Calculated properties

formula & space group & system & method & remark & result \\
\hline
gallium nitride GaN & - & pair made of a substitutional Li impurity at the Ga site and a substitutional Si impurity at the Ga site, charge -1, Cs symmetry, local vibrational mode: the 4th highest of 5 found about its light atoms, in a phonon gap & r²SCAN & its lab check passed, but had no case like this; further local modes may be missing & harmonic vibrational frequency shift on substituting ³⁰Si for the defect's ²⁸Si -5.5 cm-1 \\
m-HfO$_{2}$ & - & interstitial B, charge +3, C1 symmetry, local vibrational mode: the 3rd highest of 3, mostly of atoms other than the defect's B & r²SCAN & its lab check passed, but had no case like this; the structure may be metastable in r2SCAN; may lie within the host's longitudinal optical band & change in harmonic wavenumber when the defect's boron-11 atom is replaced by boron-10 2.8 cm-1; harmonic isotopic shift on replacing ¹⁶O with ¹⁸O at a site 1.49 Å from the defect's B -18.8 cm-1 \\
beta-Si$_{3}$N$_{4}$ & No. 176 & pair made of a substitutional C impurity at the Si site and a substitutional P impurity at the Si site, charge +1, Cs symmetry, local vibrational mode: the 3rd highest of 5 & r²SCAN & - & ¹²C→¹³C isotope shift of the harmonic frequency for the defect's C atom -26.8 cm-1 \\
monoclinic indium gallium zinc oxide InGaZnO$_{4}$ & No. 10 & interstitial N, Ga and Zn ordered in rows, charge +2, C1 symmetry, local vibrational mode: the 2nd highest of 3 found about its light atoms, an asymmetric O-N-O stretch & r²SCAN & its lab check passed, but had no case like this; further local modes may be missing & Δω$_{harm}$ (¹⁴N → ¹⁵N at the defect N) -20.8 cm-1 \\